When Ca2YBiO6 [R3] is calculated with r2SCAN, the conduction-band effective mass is 0.78 m0. When Au4Zn2Sn3 [C2/m] is calculated with r2SCAN, the calculated band gap including spin-orbit coupling is 0.00 eV. We ran r2SCAN on Zr8S3 [C2/m] and found that its mean net atomic charge of Zr from Bader analysis is 0.62 e and its mean net atomic charge of S from Bader analysis is -1.66 e. We ran r2SCAN + SOC on Heusler Zr2TiAl and found that its spin part of the magnetisation is 0.38 T. We ran r2SCAN+rVV10 on BiScSe [P4/nmm] and found that its mean Bader atomic volume of bismuth is 32.5 Å³, its mean Bader atomic volume of scandium is 11.8 Å³ and its mean Bader atomic volume of selenium is 31.3 Å³. When ScZr2Ag [Cm] is calculated with r2SCAN, the (ρλ)_max (worst transport axis) is 29.0 ×10⁻¹⁶ Ω m². We ran r2SCAN on BaLaNi10 [Pmmm] and found that its Ba local moment is -0.06 μ_B and its La local moment is -0.09 μ_B. We ran r2SCAN on Ba2Pt4In3Bi [P-4m2] and found that its mean net atomic charge of Ba from Bader analysis is 1.34 e, its mean net atomic charge of Pt from Bader analysis is -1.15 e, its mean net atomic charge of In from Bader analysis is 0.55 e and its mean net atomic charge of Bi from Bader analysis is 0.26 e. We ran r2SCAN on TiP [P63/mmc] and found that its shear modulus G is 98.5 GPa, its elastic modulus is 241 GPa, its Poisson ratio (ν) is 0.22, its density is 4.23 g cm⁻³, its hydrostatic bulk modulus is 145 GPa and its universal anisotropy index A^U is 0.45. In experiments on it, the density is 4.27 g/cm³ (hexagonal, theoretical density). We ran r2SCAN+U on Ca2WMoO6 [P21/c] and found that its E(VB) − E(VB−1) in the spin channel of the valence-band maximum is 0.08 eV. We ran r2SCAN on Hf4Zn [I4/mmm] and found that its Im ε_inter at ħω = 3 eV is 15 and its Im ε_inter at ħω = 5 eV is 8.9. We ran r2SCAN+U shifted to the HSE06 gap on V4O5F7 [P1] and found that its n_∞ is 1.92, its ε_∞ is 3.68, its 589 nm refractive index is 2.01, its Δn(λ → ∞) is 0.492, its 589 nm birefringence is 0.551 and its Abbe value is 9.4. When Sr2CoScAsO3 [P4/nmm] is calculated with r2SCAN, the plasma energy ħω_p is 2.38 eV, the RMS Fermi velocity is 5.24 ×10⁵ m/s, the resistivity–mean free path product (ρλ) is 45.7 ×10⁻¹⁶ Ω m², the minimum unscreened plasma frequency is 0.01 eV, the plasma frequency along the direction where it is highest is 2.91 eV and the product of resistivity and electron mean free path along the most favourable axis is 30.5 ×10⁻¹⁶ Ω m². We ran r2SCAN on AcBeH5 [R-3c] and found that its calculated band gap E_g is 2.64 eV. We ran r2SCAN+rVV10 on Ag2PbNpCl8 [P-1] and found that its atomic volume is 27.0 Å3/atom. We ran r2SCAN on MgRh6Zn [C2/m] and found that its main component V_zz of the EFG tensor at Mg is 0.11 ×10²¹ V/m², its Mg quadrupolar asymmetry parameter η_Q is 0.41, its absolute value of eQV_zz/h at the magnesium nucleus is 0.516 MHz, its highest Mg NQR frequency is 0.150 MHz, its main component V_zz of the EFG tensor at Zn is 0.54 ×10²¹ V/m² and its Zn quadrupolar asymmetry parameter η_Q is 0.31. We ran HSE06 on LiGeSbO5 [C2/c] and found that its calculated band gap E_g is 4.39 eV. When MgCoB [P4/nmm] is calculated with r2SCAN, the CIELAB lightness is 80, the CIELAB red-green coordinate a* is -3, the b* coordinate in CIELAB colour space is 10 and the C*_ab is 10. We ran r2SCAN on YbAu2 [I4/mmm] and found that its calculated band gap including spin-orbit coupling is 0.00 eV. We ran r2SCAN on Tb3Ir3Ga8 [Immm] and found that its mean net atomic charge of Tb from Bader analysis is 1.58 e, its mean net atomic charge of Ir from Bader analysis is -1.25 e and its mean net atomic charge of Ga from Bader analysis is -0.12 e. We ran r2SCAN on TiRhIrZn [F-43m] and found that its density of states at the Fermi energy including spin-orbit interaction is 0.10 per eV per atom and its E_coh with spin-orbit coupling is 5.26 eV atom⁻¹. We ran r2SCAN on ScMg2Pd [F-43m] and found that its real part of the dielectric constant at a wavelength of 633 nm is 0.71 and its Im(ε) at 633 nm is 13. When Cu2PtSe4 [Imma] is calculated with r2SCAN, the formation energy from the elements is -0.26 eV atom⁻¹. When DyZn5Al3 [I4/mmm] is calculated with r2SCAN, the D(E_F) is 0.21 per eV per atom.